MoRu3Si2, (110) film, about 8 Å thick (on the ordered crystal's own axes), with Pt for the outermost Ru
functional: r²SCAN
vacuum work function: 4.72 eV

Ba3Ge4 (space group Immm, no. 71), (100) surface, film 6.4 angstroms in thickness
functional: HSE06
vacuum work function: 2.81 eV

zirconium disulphide, (001)-cut slab, about 13 Å thick, with tellurium in place of the outermost sulfur
functional: LDA
vacuum work function: 5.40 eV

LiNbIrAl (space group F-43m, no. 216), (110) surface, film 10.8 angstroms in thickness
functional: vdW-DF3-opt2
vacuum work function: 3.86 eV

Co2Pt (space group Pnma, no. 62), (100) surface, film 10.3 angstroms in thickness
functional: mBEEF
vacuum work function: 4.72 eV

terbium dodecaboride (space group Fm-3m, no. 225), (001) surface, film 7.4 angstroms in thickness
functional: HSE06
vacuum work function: 5.19 eV
lab value: TbB12 (phase not stated): work function 4.5 eV (compact sample, effective value at 1900 K, thermionic emission)

MgZr3Rh4 (space group R-3m, no. 166), (11-20) surface, film 11.4 angstroms in thickness
functional: PBEsol
vacuum work function: 4.14 eV

Pt2Cu3Al2 (space group R3m, no. 160), (11-20) surface, film 5.5 angstroms in thickness
functional: r²SCAN
vacuum work function: 4.50 eV

Sr4Sb2N (space group I4/mmm, no. 139), (100) surface, film 5.0 angstroms in thickness
functional: r2SCAN+SOC
vacuum work function: 3.43 eV

TiRhSi (space group Pnma, no. 62), (100) surface, film 9.3 angstroms in thickness
functional: HSE06
vacuum work function: 3.34 eV

ZrWSi, (001)-cut slab, approximately 8 Å thick, indexed in the ordered unit cell, with Hf on the outermost Zr sites
functional: vdW-DF-cx
vacuum work function: 4.12 eV

Ta2NbW2Mo4 (space group C2/m), (100) surface, 19.3 Å film
functional: vdW-DF-cx
vacuum work function: 3.90 eV

Nb6NiCu (space group I4/mmm, no. 139), (100) surface, film 11.6 angstroms in thickness
functional: PBEsol
vacuum work function: 4.47 eV

SrIr2Si2 (space group I4/mmm, no. 139), (100) surface, film 16.4 angstroms in thickness
functional: LDA
vacuum work function: 4.29 eV

Au3In2Sn (space group P2_1/m, no. 11), (010) surface, film 5.8 angstroms in thickness
functional: PBEsol
vacuum work function: 4.34 eV

BaScSi (space group P4/nmm, no. 129), (100) surface, film 4.8 angstroms in thickness
functional: MGGAC
vacuum work function: 2.76 eV

Hf3Al2 (space group P4_2/mnm, no. 136), (100) surface, film 11.2 angstroms in thickness
functional: HSE06
vacuum work function: 3.84 eV

platinic oxide (space group Pa-3, no. 205), (111) surface, film 8.5 angstroms in thickness
functional: PBEsol
vacuum work function: 6.70 eV

YAu (space group Cmcm, no. 63), (100) surface, film 11.1 angstroms in thickness
functional: HSE06
vacuum work function: 3.29 eV

Ag3In (space group I4/mmm), (100) surface, 6.2 Å film
functional: optB88-vdW
vacuum work function: 4.24 eV

TiAlN (space group I-4m2, no. 119), (100) surface, film 8.3 angstroms in thickness
functional: LDA
vacuum work function: 3.47 eV

SrYZn2Ga2 (space group P-3m1), (11-20) surface, 6.7 Å film
functional: HSE06
vacuum work function: 3.92 eV

Y3Pt (space group Pnma, no. 62), (001) surface, film 16.1 angstroms in thickness
functional: PBEsol
vacuum work function: 3.41 eV

ScPt4Al3 (space group R-3m, no. 166), (11-20) surface, film 6.4 angstroms in thickness
functional: HSE12s
vacuum work function: 4.51 eV